First-principles data

Compound & Space group & Case & Functional & Remark & Result \\
\hline
L12 Pd₃La & - & r2SCAN lattice parameters and atomic positions & r2SCAN with spin–orbit coupling + Boltzmann transport with a constant mean free path & the same calculation in r2SCAN missed its lab check & ordinary Hall coefficient R0 in the weak-field limit at 295 K (negative for electron-like carriers) 1.18 ×10⁻¹⁰ m³/C \\
BiIn₂ & P6₃/mmc, no. 194 & r2SCAN lattice parameters and atomic positions & LAK + Boltzmann transport with a constant mean free path & the same calculation in r2SCAN missed its lab check; without dispersion, so weakly bound layers or chains may lie too far apart; a component's sign depends on the scattering that is assumed & ordinary Hall coefficient R0 at 295 K in a weak field parallel to a (negative for electron-like carriers) -5.08 ×10⁻¹⁰ m³/C; 295 K low-field ordinary Hall coefficient (B along c, electrons negative, holes positive) -2.21 ×10⁻¹⁰ m³/C; orientation-averaged normal Hall coefficient at 295 K (low field, negative for n-type conduction) -4.12 ×10⁻¹⁰ m³/C \\